Calculated properties

[TPSS] CuPt-type In0.5Ga0.5As: calculated electronic band gap = 0.00 eV [measured: In0.5Ga0.5As (alloy, F-43m): band gap = 0.72 eV (polycrystal, 300 K, direct, n = 5e16 to 2.5e18 cm-3, photoconductivity)]